According to PET-OMat-S+D3(BJ) (machine-learned potential), Bi2BrI5 (space group Cm) (remark: without LO-TO splitting) has a top optical phonon of 145 cm⁻¹. At the PET-OMAD-S (machine-learned potential) level, TiTa2NbC4 (space group R3m) (remark: without LO-TO splitting) shows a top optical phonon of 696 cm⁻¹. At the SevenNet-0 (machine-learned potential) level, PbBaSSe (space group R3m) (remark: without LO-TO splitting) shows a top optical phonon of 189 cm⁻¹. According to PBE+D3(BJ), GaInSeTe (space group Cm) (remark: without LO-TO splitting) has a top optical phonon of 268 cm⁻¹.